Calculated properties

Compound, Space group, Theory, Density of states effective mass of holes [m₀], Hole effective density of states (Nv) at 300 K [cm⁻³], E(VB) − E(VB−1) [eV]
La2NI2F, Ibam, r2SCAN+rVV10, 1.7, 5.5e+19, 0.00